| Crystal | Case | Method | Remark | Result |
|---|---|---|---|---|
| mono-H-terminated Si(111), one H per top-layer Si | etch step H(g) → H (on the site's own Si), with the surface's Si-Si (the named bond) parted, which frees SiH2(OH)2 (the first reaction of H• near the Si-Si back bond of (*Si)SiH(OH)2), 1.15 nm² cell | RPBE//r²SCAN+rVV10 | r2SCAN+rVV10 missed its lab check on barriers; another bond may react more easily; its electronic state is in doubt; semilocal DFT tends to lower or remove radicals' barriers | reverse barrier 1.45 eV |
| Si0.5Ge0.5(100)-(2×1), with one F on each dimer atom | etch step F(g) → F (on the site's own Si), with the surface's Ge-Si (the named bond) parted (the first reaction of F• near the Si-Ge dimer bond of (*Ge)2(*GeF)SiF), at a site where one Si atom starts bonded to F at 1.59, Ge at 2.38, Ge at 2.39, Ge at 2.46 Å, 1.22 nm² cell | r²SCAN+rVV10 | this method missed its lab check on barriers; a barrierless path may exist; a lower path may exist; another bond may react more easily; its electronic state is in doubt; one random arrangement of the alloy; semilocal DFT tends to lower or remove radicals' barriers; the etchant has already bound at the start; the saddle covers only part of the step; the saddle may be that of another motion | reverse barrier 1.88 eV |
| α-cristobalite SiO2(101) with 4.9 single silanols per nm² | reaction O-Hf(C5H5)(NMe2)2* + H2 → O-HfH(C5H5)(NMe2)* + HNMe2 (co-reactant's ligand exchange; following O-H* + HfCp(NMe2)3 → O-Hf(C5H5)(NMe2)2* + HNMe2; the grafted Hf is bonded to one O of the surface), 1.63 nm² cell | HSE06-D3(BJ)//r²SCAN+rVV10 | r2SCAN+rVV10 missed its lab check on barriers; a lower path may exist; other bonds change too | reverse barrier (from the adsorbed products) 0.99 eV; overall barrier (largest rise from any state to a later one, desorption included) 1.03 eV |
| fluorinated rutile SnO<sub>2</sub>(110) (4.7 terminal F/nm², 4.7 bridging F/nm²) | etch step *SnF + HCl(g) → *SnF-Cl + H (on 1 F) (HCl splitting its H-Cl bond), 1.29 nm² cell | rev-vdW-DF2//r²SCAN+rVV10 | not checked against measurements; other bonds change too; sensitive to the slab's thickness; the product isn't quite the equation's | reverse barrier 0.40 eV |
| otherwise hydrogen-terminated Ge(001) 2x1 surface | reaction Si3H8(g) → Si2H5* + SiH3* (dissociative adsorption) at the two atoms of one dimer (bare Ge and bare Ge), 2.56 nm² cell | HSE06-D3(BJ)//r²SCAN+rVV10 with a ωB97M-V cluster correction | r2SCAN+rVV10 missed its lab check on barriers; one fragment hasn't reached its own site; other bonds change too | reverse barrier 0.29 eV |
| a-InGaZnO<sub>4</sub> surface, no adsorbates | etch step *In + *OH + HCl(g) → *In-Cl + H2O(g) (HCl turning OH into H2O, with its Cl going to In; once the site has reacted with 1 HCl), 1.16 nm² cell | RPBE//r²SCAN+rVV10 | not checked against measurements; one patch of a glass that a learned potential made; other bonds change too; the reference surface relaxed to a lower form | reverse barrier (from the adsorbed products) 1.27 eV; overall barrier (largest rise from any state to a later one, desorption included) 0.84 eV |
| host Si-O bond close to the interface of an amorphous La<sub>2</sub>O<sub>3</sub> film on amorphous SiO<sub>2</sub> | 2.7 Å into the amorphous SiO2 from interface 1, total charge 0, reaction: Si-O + a free H atom → Si• + H-O | RPBE | one path at one site in one model; an end point may not be fully relaxed; may include a change elsewhere in the stack; more than one step, with one saddle converged; no saddle lies above both ends; not checked against measurements | reverse barrier 0.40 eV |
| Co(0001) with a terrace Br coverage of 1.2 nm⁻² | etch step *Co + *Br → CoBr(g) (the Co is an adatom, and takes Br from the terrace), 0.84 nm² cell | RPBE//r²SCAN+rVV10 | not checked against measurements; the product is barely a minimum | reverse barrier (from the adsorbed products) 0.02 eV |
| Ge•(Si₂Ge) dangling bond near the relaxed Si<sub>0.75</sub>Ge<sub>0.25</sub>(001)/SiO<sub>2</sub> boundary | 1.4 Å into the Si0.75Ge0.25 from interface 1, total charge 0, reaction: Ge• + H2 → Ge-H + H | RPBE | one path at one site in one model; the released atom ends up bonded, not free; the same calculation in HSE06 missed its lab check | reverse barrier 0.94 eV |
| a Si dangling bond (backed by two C and one N) near the interface of nitrided SiO2 on 4H-SiC(11-20) | 0.6 Å into the 4H-SiC from interface 1, total charge 0, reaction: Si• + HF → Si-F + H | r²SCAN+rVV10 | one path at one site in one model; the products have a lower arrangement; not checked against measurements | reverse barrier 1.12 eV; reaction energy (final less initial state) -0.39 eV |